DFT results

The (100) surface of orthorhombic TiMo intermetallic (space group Pmmn) (8.9 Å thick film) was studied in PET-OMat-S (machine-learned potential), where its specific surface energy equals 2.0 J m-2.
The (11-20) surface of hexagonal Ti₄AlSnC₂ (titanium aluminum tin carbide) (space group P-6m2) (4.6 Å thick film) was studied in PET-OMat-S (machine-learned potential), where its specific surface energy equals 2.1 J m-2.
The (11-20) surface of hexagonal La₂RhPtP₂ (lanthanum rhodium platinum phosphide) (space group P-6m2) (8.3 Å thick film) was studied in r²SCAN, where its specific surface energy equals 1.4 J m-2.
The (001) surface of triclinic LiCdBO₃ (space group P-1) (11.0 Å thick film) was studied in rVV10 (remark: doubtful: it includes the strain energy of another functional's geometry), where its specific surface energy equals 0.5 J m-2.
The (100) surface of NbW2 (space group Cmmm) (9.5 Å film) was studied in SOGGA (remark: doubtful: it includes the strain energy of another functional's geometry), where its specific surface energy equals 4.1 J m-2.
The (100) surface of tetragonal Ti₂TaGe₂ (titanium tantalum germanide) (space group P4/mbm) (6.8 Å thick film) was studied in r²SCAN, where its specific surface energy equals 2.5 J m-2.
The (10-10) surface of hexagonal Sc₃RuRh₂Ga₃ intermetallic (space group P-62m) (6.3 Å thick film) was studied in PET-OMat-S (machine-learned potential), where its specific surface energy equals 1.5 J m-2.
Within r²SCAN+D4, the (010) surface of monoclinic LuBiO₄ (lutetium bismuth oxide) (space group C2/c) (16.4 Å thick film) is found to have a specific surface energy of 1.6 J m-2.
Within HSE12, the (10-10) surface of hexagonal MgRuAs (magnesium ruthenium arsenide) (space group P-62m) (17.3 Å thick film) (remark: doubtful: it includes the strain energy of another functional's geometry) is found to have a specific surface energy of 1.6 J m-2.
The (100) surface of tetragonal BeCd₂SeTe₂ (space group I-4m2) (4.2 Å thick film) was studied in MS0, where its specific surface energy equals 0.2 J m-2.
The (10-10) surface of hexagonal Ni₆Ge₂Si (space group P-62m) (16.7 Å thick film) was studied in LDA (remark: doubtful: it includes the strain energy of another functional's geometry), where its specific surface energy equals 2.2 J m-2.
The (11-20) surface of rhombohedral Ba₂Pt₆GaAs (barium platinum gallium arsenide) (space group R-3m) (6.7 Å thick film) was studied in BEEF-vdW (remark: doubtful: it includes the strain energy of another functional's geometry), where its specific surface energy equals 0.8 J m-2.
Within PET-OMat-S (machine-learned potential), the (11-20) surface of hexagonal Ni₅Cu intermetallic (space group P-6m2) (4.9 Å thick film) is found to have a specific surface energy of 2.3 J m-2.
The (101) surface of tetragonal Ru₂Co₂CuAl₅ intermetallic (space group P4/mmm) (11.6 Å thick film) was studied in SevenNet-l3i5 (machine-learned potential), where its specific surface energy equals 2.3 J m-2.
Within PBEsol, the (010) surface of orthorhombic Ga₃NPAs (space group Imm2) (3.7 Å thick film) is found to have a specific surface energy of 0.6 J m-2.
The (001) surface of monoclinic Au₄Ag₃In₂ intermetallic (space group C2/m) (8.4 Å thick film) was studied in HSEsol (remark: doubtful: it includes the strain energy of another functional's geometry), where its specific surface energy equals 1.1 J m-2.